1. tetragonal Nb4N3(100), 6.5 Å film: GGA-PBEsol specific surface energy 1.9 J m⁻²
2. InLiS2(11-20) in R3m, 5.6 Å film: GGA-PBEsol specific surface energy 0.5 J m⁻²
3. ordered In0.75Ga0.25As0.5Sb0.5(010) in Cm, 4.4 Å film: r²SCAN specific surface energy 0.4 J m⁻²
4. Co2Si in Pnma, (010) surface, 3.7 Å film: SevenNet-0 (machine-learned potential) specific surface energy 2.1 J m⁻²